Calculated properties

When Rh3Ni9CaGe2As5 in Pm is calculated with r²SCAN, the mass per unit volume is 8.22 g/cm^3, the energy relative to competing phases is 21 meV per atom, the cohesive energy (E_coh) is 4.56 eV/atom and the Fermi-level density of states is 0.57 per eV per atom. We ran r²SCAN on the nickel scandium oxide Ni6ScO8 in Fm-3m and found that its mass per unit volume is 5.03 g/cm^3, its cohesive energy (E_coh) is 5.15 eV/atom and its Fermi-level density of states is 0.509 per eV per atom. We ran r²SCAN+D4 on α-GeTe and found that its mass per unit volume is 5.94 g/cm^3 and its energy relative to competing phases is 20 meV per atom. Experimentally, it has a density of 6.2 g/cm³ (approximate). We ran r²SCAN on HfPd5Tl2 intermetallic in I4/mmm and found that its mass per unit volume is 11.96 g/cm^3, its energy relative to competing phases is 137 meV per atom, its cohesive energy (E_coh) is 4.31 eV/atom and its Fermi-level density of states is 0.36 per eV per atom. When the lead selenide PbSe2 in I4/mcm is calculated with r²SCAN+rVV10, the mass per unit volume is 7.56 g/cm^3, the energy relative to competing phases is 30 meV per atom, the cohesive energy (E_coh) is 3.25 eV/atom and the Fermi-level density of states is 0.01 per eV per atom. We ran r²SCAN on Cu24Ge7Se in Imm2 and found that its mass per unit volume is 8.75 g/cm^3, its energy relative to competing phases is 52 meV per atom, its cohesive energy (E_coh) is 3.82 eV/atom and its Fermi-level density of states is 0.24 per eV per atom. We ran r²SCAN on the gadolinium bismuth oxide Gd16Bi2O27 in C2/m and found that its mass per unit volume is 8.53 g/cm^3, its energy relative to competing phases is 30 meV per atom and its cohesive energy (E_coh) is 6.66 eV/atom. When Al2BeSi34C36 in Cm is calculated with r²SCAN, the mass per unit volume is 3.20 g/cm^3, the energy relative to competing phases is 27 meV per atom and the cohesive energy (E_coh) is 6.35 eV/atom.